PBEsol run on tetragonal TaNi2B2 in I4/mmm finished: volume = 9.5 Å³ per atom
PET-MAD-S 1.6+D3(BJ) (machine-learned potential) run on cubic thorium dioxide in Fm-3m, [111] axis strained uniaxially by -0.75% finished: energy relative to the unstrained cell = 0.361 meV/atom, uniaxial stress, positive in tension = -1.157 GPa
sX-LDA run on WTeSe4 in P2/m finished: theoretical band gap = 0.00 eV
r2SCAN run on Na2La4Ta2S11O in P1, at 6 GPa finished: longest distance from La to its first shell of neighbours = 3.172 Å, change in volume = -8.756 %
HSE06 run on Li3BiTe4 in Cmmm finished: formation energy = -0.59 eV per atom
PBEsol run on orthorhombic PdNiAuIn in Pmmm, biaxially strained by -2% in the (001) plane finished: volume = 15.0 Å³ per atom
PBEsol run on orthorhombic InAl2NP2 in Imm2 finished: formation energy = -0.52 eV per atom
MS2 run on rhombohedral Y2CBr2 in R-3m (remark: doubtful: it includes the strain energy of another functional's geometry) finished: formation energy = -1.48 eV per atom